Computed values

Crystal	Symmetry	Functional	Calculated band gap [eV]
LiCu3	Pmm2	hybrid DFT (HSE06)	0.00